crystal	symmetry	theory	polycrystalline shear modulus in the Voigt-Reuss-Hill approximation [GPa]	Young's modulus E in the Hill approximation [GPa]
Ti4PtSi3	Pm	SevenNet-l3i5 (machine-learned potential)	54.87	146.9